Simulation summary

Calculations on hydrogen interstitial in low-density a-InGaZnO$_{4}$ with a density of 5.53 g cm⁻³ with DD-PBE0 + transition-state theory with r2SCAN prefactors (remark: a learned potential made the glass; the activation energy is too high, to judge by measurements) yield a sample-to-sample standard deviation of the diffusion activation energy, charge +1, 100–400 °C of 0.12 eV.
With HSE06 (relaxed in HSE06) + transition-state theory with r2SCAN prefactors, we obtain for oxygen vacancy in amorphous mixed In–Ga oxide, metal ratio In:Ga = 1:1 (remark: a learned potential made the glass; not checked against measurements) a sample-to-sample standard deviation of the diffusion activation energy, charge +2, 100–400 °C of 0.26 eV.